Computed values

* reaction MoO2(acac)2(g) + 2 SiH4(g) → Mo(s) + 2 Hacac(g) + 2 SiO(g) + 3 H2(g), Hacac: acetylacetone (enol), acac: acetylacetonate: CCSD(T) with measured sublimation enthalpies ΔH_rxn(298 K) 2.15 eV
* reaction Ir(EtCp)(cod)(g) + 15 NH3(g) → Ir(s) + 15 HCN(g) + 51/2 H2(g), cod: 1,5-cyclooctadiene: CCSD(T) with measured sublimation enthalpies ΔH_rxn(298 K) 26.19 eV
* reaction Ru(CH2CHCHCH2)(PhEt)(g) + 4 NH3(g) → Ru(s) + PhEt(g) + 4 HCN(g) + 7 H2(g), PhEt: ethylbenzene: CCSD(T) with measured sublimation enthalpies ΔH_rxn(298 K) 5.65 eV
* the reaction Ti(N(CH3)2)3Cp(g) + 2 SiCl4(g) + 5 H2(g) → TiSi2(s) + 3 CH3NCH2(g) + 5/2 C2H4(g) + 8 HCl(g): CCSD(T) with measured sublimation enthalpies and rev-vdW-DF2's formation energy of the solid ΔH_rxn(298 K) 9.51 eV